Simulation summary

Crystal  Symmetry  Case  Functional  Result
VZrS₃Te  P3m1, #156  -  r²SCAN+D3(BJ)  electronic density of states near the Fermi level (within about 0.2 eV) 0.438 states/eV per atom; spin polarization near the Fermi level 72.04 %; shear modulus (VRH average) 13.15 GPa; Hill-averaged Young's modulus 34.89 GPa; stiffness matrix element C11 95.23 GPa; stiffness matrix element C12 46.80 GPa
In₂BNP₂  Cm, #8  uniaxially strained by -0.75% along [001]  revTPSS  electronic density of states near the Fermi level (within about 0.2 eV) 0.047 states/eV per atom
1T-NbTe₂  -  uniaxially strained by +2.25% along [11-20]  DFT-LDA  electronic density of states near the Fermi level (within about 0.2 eV) 0.698 states/eV per atom; mean carrier speed at the Fermi energy 4.152 10⁵ m/s
Y₄InAl  P-6m2, #187  at the lattice parameters of Sc₄InAl  HSE06 hybrid DFT  electronic density of states near the Fermi level (within about 0.2 eV) 0.958 states/eV per atom